Computed values

## NiCoLa2C (No. 123)
MACE-MPA-0 (machine-learned potential) results
volume: 19.9 Å³/atom

## Zn3GeO (No. 221)
HSE06 hybrid DFT results
volume: 14.6 Å³/atom

## fergusonite NbLuO4
r2SCAN meta-GGA results
volume: 11.9 Å³/atom

## ZnO2 (No. 225)
DFT (PBEsol) results
volume: 9.7 Å³/atom